{"formula": "SnO2 (P42/mnm) with Hf on 3.12% of the Sn sites (8.6×10²⁰ cm⁻³)", "case": "periodic array of neutral dopants, at the undoped r2SCAN lattice, no spin-orbit coupling", "xc": "LAK on r²SCAN geometries", "remark": "not checked against measurements", "center of the conduction-band Hf d level relative to the valence band edge [eV]": 5.19, "lower edge of the resonant Hf d level in the CB with respect to the VBM [eV]": 5.01, "top of the Hf d states in the conduction band, measured from the valence band maximum [eV]": 5.49, "occupancy of the Hf d level in the conduction band [%]": 0.0, "Hf site-projected character of the CB-resonant Hf d state [%]": 37}
{"formula": "ZnO:Hf (P6₃mc) with [Hf] = 5.9×10²⁰ cm⁻³ (1.39% of Zn sites)", "case": "regularly spaced neutral dopants, constrained to the pristine r2SCAN cell, no SO coupling", "xc": "TASK on r²SCAN geometries", "remark": "not checked against measurements", "center of the conduction-band Hf d level relative to the valence band edge [eV]": 5.35, "lower edge of the resonant Hf d level in the CB with respect to the VBM [eV]": 5.21, "top of the Hf d states in the conduction band, measured from the valence band maximum [eV]": 5.48, "occupancy of the Hf d level in the conduction band [%]": 0.0, "Hf site-projected character of the CB-resonant Hf d state [%]": 54}